Calculated properties

Q: What does r²SCAN give for a native N interstitial next to Sc replacing Al in wurtzite aluminum nitride (charge -3, Cs symmetry, local vibrational mode: the 2nd highest of 3, mostly of atoms other than the defect's N)?
A: The isotope shift of the harmonic wavenumber (¹⁵N in place of ¹⁴N at the defect's N) is -2.5 cm-1 and the isotope shift of the harmonic wavenumber (¹⁵N in place of ¹⁴N at an N 2.32 Å from the defect's N) is -28.2 cm-1.

Q: What does binary-encounter-Bethe (BEB) theory on G0W0 levels//ωB97X-D3(BJ) give for gaseous Ru(acac)(CO)2 (name: (acetylacetonato)dicarbonylruthenium) (remark: not checked against measurements)?
A: The total electron-impact ionization cross section at 70 eV is 27.8 Å², the total electron-impact ionization cross section at 100 eV is 27.7 Å², the total electron-impact ionization cross section at 200 eV is 22.9 Å², the total electron-impact ionization cross section at 500 eV is 13.9 Å² and the total electron-impact ionization cross section at 1000 eV is 8.51 Å².

Q: What does GGA-PBEsol give for perovskite BaTiO₃ with 4 Ba replaced by Pb in a supercell of 8 formula units (one quasi-random cell, stress-free, space group P42mc, pseudocubic axes a ≤ b ≤ c) (remark: not checked against measurements)?
A: The lattice constant a is 3.921 Å, the lattice constant b is 3.921 Å, the lattice constant c is 4.102 Å, the volume per formula unit is 63.05 Å³ and the mean bond angle at the anions that join octahedra is 170.4 degrees.

Q: What does RPBE//rev-vdW-DF2 give for H abstraction from the hfac ligand, Ir(hfac)(CO)₂* → Ir(CF₃C(O)CC(CF₃)O)(CO)₂* + H*, on NH-covered Ir(211) (7.7 nm⁻²) (1.82 nm² cell, hfac: hexafluoroacetylacetonate) (remark: the barrier may be far too high, as the path may not begin at the reactant's lowest pose; it binds differently on the clean surface)?
A: The energy of the transition state less that on the clean surface, both relative to the gas is 3.13 eV.

Task: estimate the HSE06 on r2SCAN+rVV10 geometries result for rock salt Al0.75Sc0.25N with Mg on 2.08% of the cation sites and Si on 2.08% of the cation sites (stress-free, one quasi-random Al34Sc12SiMgN48 cell) (remark: not checked against measurements).
Answer: highest filled level relative to the wurtzite phase's (aligned at the anions) 1.02 eV and lowest empty level relative to the wurtzite phase's (aligned at the anions) -0.74 eV

Q: What does TASK give for the V_N + 2H defect close to the Si₃N₄/Si(001) interface (3.7 Å into the amorphous Si3N4 from interface 1) (remark: one site in one model; shallow levels aren't counted; the passivant doesn't stay bonded at the defect; the defect moves or rebonds away from this site)?
A: The stable charge with the Fermi level at the VBM of Si is 1 e and the stable charge with the Fermi level at the CBM of Si is -1 e.

Q: What does r2SCAN+rVV10 give for an O atom (in C5H13AlO; bonded to C and Al, and to Si of the surface) of reacted AlMe2(OiPr) (turned into C5H14AlO2 (with OH from the slab, on Si)) on Si0.5Ge0.5(100), with OH on each dimer's Si and H on its Ge, on alternate sides of the row (coverage 0.82 per nm²) (remark: one random arrangement of the alloy; other products may be lower)?
A: The bond length O-C is 1.50 Å, the bond length O-Al is 1.98 Å, the bond length O-Si (to the surface) is 1.73 Å and the height above the adsorbate-free surface's top heavy atom is 0.2 Å.

Task: estimate the PBEsol on rescaled r2SCAN geometries result for one fluorine atom captured by a single vacancy in zirconium (Zr) (P6₃/mmc, #194) (F next to 5 Zr) (remark: not checked against measurements).
Answer: binding energy of interstitial F to the vacancy (positive if they attract, without zero-point energy) 0.56 eV and binding energy of interstitial F to the vacancy (positive if they attract, with zero-point energy from r2SCAN) 0.56 eV